Calculated properties

amorphous InGaZnO4 (cooled at 3 K/ps), O atom (bonded to 3 In and 1 Ga; 3.86 Å from the defect) at an O vacancy (charge 0; the missing O was bonded to 2 In, 1 Ga and 1 Zn; nearest metals Zn at 1.5 Å, In at 1.9 Å, Ga at 2.1 Å, In at 3.0 Å and Ga at 3.6 Å) by LAK on r2SCAN geometries (remark: such values missed their lab check; a learned potential made the glass; includes a lasting rearrangement of the glass) => ¹⁷O quadrupole coupling constant (C_Q) -2.30 MHz
amorphous SiO<sub>2</sub> with 4.1 OH/nm², (cyclopentadienyl)tris(dimethylamido)hafnium adsorbed on a full inhibitor layer of butyltrihydroxysilane (bound by Si(nBu)(OH)3 + H* → SiC4H11O2* + H2O; 2.8 per nm²), less one molecule per cell,, 1.45 nm² supercell by HSE06-D3(BJ)//r2SCAN+rVV10 (remark: not checked against measurements; a better pose may have been missed; one patch of a glass that a learned potential made; the slab has a lower form) => molecular ΔE<sub>ads</sub> (negative for binding) -0.87 eV